First-principles data

When HZO [Pc] (+1.6% strain applied along the [010] axis) is calculated with DFT (PBE) (remark: doubtful), the electron effective mass m* is 2.09 m_e. When LiInO2 [P4/mmm] (at 20 GPa) is calculated with rev-vdW-DF2, the a-axis length is 3.646 angstrom, the cell parameter along the c axis is 2.797 angstrom, the ρ is 6.866 g cm⁻³, the avg. NN distance rNN is 1.942 angstrom, the smallest first-neighbour distance of lithium is 1.823 angstrom and the maximum first-shell Li–neighbour separation r_max is 1.823 angstrom. When copper metavanadate [P-1] is calculated with PBE+rVV10L, the total magnetic moment per atom is 0.11 μB per atom. When HfZrW2Mo2 [Imm2] is calculated with TPSS, the density of states within about 0.2 eV of the Fermi energy is 0.483 states/eV per atom. When Cd2MnNb2O8 [C2/c] is calculated with PBE+U, the formation enthalpy is -2.40 eV/atom. When hexagonal FeTe [P63/mmc] (+0.5% uniaxial strain along [0001]) is calculated with DFT-LDA, the density of states within about 0.2 eV of the Fermi energy is 1.003 states/eV per atom, the average vF is 2.743 10⁵ m/s, the spin polarization near the Fermi level is -38.94 % and the maximum spin magnetic moment on a single atom is 2.037 μB. Measurements on unstrained FeTe (P4/nmm) find an ordered moment of 2 μB (for Fe, approximate value, slight excess Fe, neutron diffraction). We ran PET-OMat-S (machine-learned potential) on TiRuNiAl [P4mm] (remark: without LO-TO splitting) and found that its highest phonon wavenumber at q = 0 (without LO–TO splitting) is 390 cm⁻¹. When Si7C4Ge3 [Cm] (+1.5% strain applied along the [001] axis) is calculated with PBE+D3, the V/N is 14.3 A^3/atom. When CdSnSeTe [P3m1] is calculated with DFT (PBE), the ρ is 5.203 g cm⁻³, the avg. NN distance rNN is 2.810 angstrom, the a-axis length is 4.959 angstrom, the cell parameter along the c axis is 6.560 angstrom and the mean Sn-site bond distance (CN = 4) is 2.915 angstrom. We ran PET-MAD-S 1.6+D3(BJ) (machine-learned potential) on W2SSe2Te [P3m1] (P3m1-type order, 10% pairs of dissimilar atoms) and found that its configurational energy relative to the ordered P3m1 structure containing 0% unlike pairs is 2.017 meV atom⁻¹. When PtCoNi2B2 [Fmm2] is calculated with PET-OMat-S (machine-learned potential), the bulk modulus B is 256 GPa. When CaZrO3 [P4mm] is calculated with GW (G0W0 from PBE), the calculated VBM–CBM gap is 4.94 eV. We ran DFT (PBEsol) on L12 Ni3Ge (under an applied pressure of 2 GPa) and found that its softest optical mode frequency at q = 0 (negative if unstable) is 175.8 cm⁻¹. When ZrW3Si4 [Pmm2] is calculated with DFT (PBEsol), the V/N is 15.3 A^3/atom. When NbWS4 [Cm] (+2.4% uniaxial strain along [001]) is calculated with GFN1-xTB (tight binding), the V/N is 16.6 A^3/atom. We ran DFT (PBEsol) on SnGe3 [P3m1] (-2.4% uniaxial strain along [0001]) and found that its strain averaged over the two transverse directions is 0.484 %.